Simulation summary

With r2SCAN+rVV10, we obtain for a Sr(10$\bar{1}$0)/Pt$_{5}$Se$_{4}$(001) stack a work of separation of 2.40 J/m², a shortest distance across of 2.86 Å and a contact potential of -2.74 eV.

Calculations on a hexagonal MoS$_{2}$(0001)/Nb$_{2}$O$_{5}$(100) stack with r2SCAN+rVV10 with HSE06 band edges yield a valence offset (film less substrate) of 2.72 eV and a conduction offset (film less substrate) of 0.0642 eV.

Calculations on a RbCl(100)/Ag$_{3}$PS$_{4}$(100) stack with r2SCAN+rVV10 with HSE06 band edges yield a valence offset (film less substrate) of -2.02 eV and a conduction offset (film less substrate) of 1.98 eV.

With r2SCAN with HSE06 band edges, we obtain for a CaSi/Si(110) Schottky contact, with Pt segregation (remark: this method failed a lab check: a barrier's change on adding atoms) an electron barrier of 0.660 eV and a hole barrier of 0.459 eV.